DFT results

Q: What does rev-vdW-DF2//r²SCAN+rVV10 give for the reaction Ga* + 3 F* + 3 Al(CH3)3(g) → Ga vacancy + Ga(CH3)3(g) + 3 AlF(CH3)2(g) at a top Ga atom (originally bonded to 6 F) on sixfold-coordinated site on GaF₃(011̄2) (2.01 nm² cell) (remark: r2SCAN+rVV10 missed its lab check on which materials etch)?
A: The ΔE_rxn per atom removed (overall reaction) is 0.16 eV.

Q: What does r2SCAN give for Rh self-diffusion along the coincidence interface of Rh(111) with bcc Ta(110) (matched at 6:5 surface cells, rotated by 19.5°, Ta strained by -0.4% and -2.4%) (remark: this method missed its lab check; an idealized interface; metastable, as the host can rebuild around the defect; the defect probably lies lower away from the interface)?
A: The change in diffusion activation energy from bulk to boundary (direction of lowest activation energy) is -0.61 eV.

Q: What does r²SCAN+rVV10 give for Hf₀.₅Zr₀.₅O₂ (T phase, P42/nmc symmetry) (clamped to the polar phase's (101) plane at +1% biaxial strain, in its own lowest orientation, one quasi-random Hf16Zr16O64 cell)?
A: The average Bader charge of Hf is 2.74 e, the average Bader charge of Zr is 2.70 e and the average Bader charge of O is -1.36 e.

Q: What does RPBE//rev-vdW-DF2 give for CHCHC(O)CHCHC* → CCHCHC(O)CHC* + H* on Mo(110)?
A: The reaction barrier measured from the adsorbed reactant is 0.78 eV.

Task: estimate the transition-state theory on optB88-vdW//r²SCAN+rVV10 result for MoO2Cl2 adsorbed on a full inhibitor layer of butylamine (bound by BuNH2 + OH* → C4H10N* + H2O; 3.6 per nm²), less one molecule per cell, on a-Al₂O₃ (7.2 OH/nm²) (1.11 nm² cell) (remark: not checked against measurements; one patch of a glass that a learned potential made; the slab has a lower form; with estimated vibrations).
Answer: activation energy for molecular desorption from the Arrhenius equation at 400 °C 1.23 eV, common logarithm of k_des in s⁻¹ for the molecularly adsorbed species leaving intact at 250 °C 6.0, common logarithm of k_des in s⁻¹ for the molecularly adsorbed species leaving intact at 400 °C 8.7 and common logarithm of k_des in s⁻¹ for the molecularly adsorbed species leaving intact at 550 °C 10.3

Q: What does HSE06 give for V_O close to the interface in SiO₂/Si(001) model 2 (0.2 Å into the amorphous SiO2 from interface 1) (remark: one site in one model; shallow levels aren't counted)?
A: The stable defect charge state q from VBM to CBM of Si is 0.00 e.

Q: What does r²SCAN+rVV10 give for TMGa on the bare InP(110) surface (coverage 0.68 per nm², intact) (remark: at best metastable, as a reacted form is lower in r2SCAN+rVV10)?
A: The shortest Ga-P bond length between adsorbate and surface is 2.53 Å and the largest Δr(Ga–C) upon adsorption is 0.059 Å.

Task: estimate the r2SCAN result for an O atom (bonded to 3 In and 1 Zn; 3.17 Å from the defect) at interstitial H (charge -1; as H on metal; nearest metals In at 1.8 Å, In at 2.1 Å, Zn at 2.6 Å, Ga at 3.1 Å and In at 3.2 Å) in a-InGaZnO (In:Ga:Zn = 3:1:2) (remark: such values missed their lab check; a learned potential made the glass; usually not the lowest form at this charge).
Answer: ¹⁷O quadrupole coupling constant (C_Q) -2.18 MHz and EFG tensor asymmetry 0.79